Calculated properties

1. Ti2W [P21/m], (010) surface, 8.9 Å film: r2SCAN meta-GGA N(E) within ~0.2 eV of EF 1.175 states/eV per atom
2. orthorhombic Co6 Fe5 Si1 [Immm], (001) slab, 17.7 Å slab: HSE06 hybrid DFT N(E) within ~0.2 eV of EF 0.157 states/eV per atom, spin polarisation of the electronic states near the Fermi level 62.20 %, maximum spin magnetic moment on a single atom 3.436 μ_B
3. monoclinic Au1 Co1 Cu4 Sn6 [C2/m], (100) slab, 12.5 Å slab: SG4 N(E) within ~0.2 eV of EF 0.566 states/eV per atom
4. monoclinic Nb2 S5 Se1 W1 [Cm], 2D slab, 1 layer thick: OFR2 N(E) within ~0.2 eV of EF 0.660 states/eV per atom
5. orthorhombic Sc2 Se1 [Pnma], (100) slab, 7.2 Å slab: DFT-LDA N(E) within ~0.2 eV of EF 1.184 states/eV per atom
6. monoclinic Ag1 Ca2 Cu2 [C2/c], (010) slab, 11.1 Å slab: HSE06 hybrid DFT N(E) within ~0.2 eV of EF 0.430 states/eV per atom
7. HfAuIn [P-6m2]: DFT (PBEsol) N(E) within ~0.2 eV of EF 0.553 states/eV per atom, mean Fermi speed 4.933 10⁵ m/s, Voigt–Reuss–Hill shear modulus 55.88 GPa, Young's modulus E in the Hill approximation 147.0 GPa, single-crystal elastic constant C11 228.8 GPa, single-crystal elastic constant C12 122.3 GPa
8. monoclinic Rh1 Sc4 Zr1 [C2/m], (110) slab, 9.4 Å slab: vdW-DF-cx N(E) within ~0.2 eV of EF 1.237 states/eV per atom
9. Ba2SrGa [P4/mmm]: r²SCAN+SOC N(E) within ~0.2 eV of EF 0.781 states/eV per atom, mean Fermi speed 3.431 10⁵ m/s
10. hexagonal Al1 Pt2 Si1 Zn4 [P-6m2]: DFT (PBEsol) N(E) within ~0.2 eV of EF 0.162 states/eV per atom, Voigt–Reuss–Hill shear modulus 53.37 GPa, Young's modulus E in the Hill approximation 142.5 GPa, single-crystal elastic constant C11 255.4 GPa, single-crystal elastic constant C12 148.8 GPa, single-crystal elastic constant C13 58.06 GPa
11. tetragonal P2 Ru2 Sc1 [I4/mmm], (100) slab, 6.0 Å slab: HISS N(E) within ~0.2 eV of EF 0.397 states/eV per atom
12. orthorhombic Fe3 Ni2 [Pmna], (001) slab, 11.3 Å slab: r²SCAN+rVV10 N(E) within ~0.2 eV of EF 0.685 states/eV per atom, spin polarisation of the electronic states near the Fermi level -61.55 %, maximum spin magnetic moment on a single atom 3.002 μ_B
13. trigonal Mo3 Ta1 Ti2 [P3m1]: HSEsol N(E) within ~0.2 eV of EF 0.722 states/eV per atom
14. tetragonal B4 Ba1 Pt4 [I4/m], (001) slab, 7.0 Å slab: r²SCAN+SOC (remark: doubtful: the cells may differ in a second way, such as a distortion that only some of them made, so their differences needn't come from the stated change) N(E) within ~0.2 eV of EF 0.188 states/eV per atom
15. orthorhombic CoSe2 [Pnnm], (010) slab, 11.4 Å slab: DFT (PBEsol) N(E) within ~0.2 eV of EF 0.430 states/eV per atom
16. tetragonal Al5 In1 [P4/mmm], (110) slab, 6.3 Å slab: r2SCAN meta-GGA (remark: doubtful) N(E) within ~0.2 eV of EF 0.376 states/eV per atom
17. Ag5 La4 Sr1, (110) slab, thickness: approx. 8 Å: r2SCAN meta-GGA N(E) within ~0.2 eV of EF 1.009 states/eV per atom
18. orthorhombic Fe5 Zn1 [Cmmm]: DFT (PBEsol) N(E) within ~0.2 eV of EF 0.819 states/eV per atom, spin polarisation of the electronic states near the Fermi level -3.59 %, maximum spin magnetic moment on a single atom 2.284 μ_B
19. tetragonal Ag1 Sb4 Sn5 [I4/mmm], (100) slab, 12.0 Å slab: r²SCAN+D3(BJ)-ATM N(E) within ~0.2 eV of EF 0.376 states/eV per atom
20. tetragonal Fe3 Pd1 Pt2 [P4/mmm]: rev-vdW-DF2 N(E) within ~0.2 eV of EF 0.645 states/eV per atom, spin polarisation of the electronic states near the Fermi level -44.11 %, maximum spin magnetic moment on a single atom 2.842 μ_B
21. Pt5 Sc2 Zn1, (100) slab, approximately 8 Å thick, indexed in the ordered unit cell, with Pd on the outermost Pt sites: r2SCAN meta-GGA N(E) within ~0.2 eV of EF 0.372 states/eV per atom
22. orthorhombic Ag1 Ga1 Sr2 [Amm2], (010) slab, 4.5 Å slab: HISS (remark: doubtful) N(E) within ~0.2 eV of EF 0.491 states/eV per atom
23. Ni3AuInBi [P3m1], (11-20) surface, 6.6 Å film: HSE06 hybrid DFT N(E) within ~0.2 eV of EF 0.432 states/eV per atom
24. Pt3In [P63/mmc], (0001) surface, 9.2 Å film: DFT (PBEsol) N(E) within ~0.2 eV of EF 1.124 states/eV per atom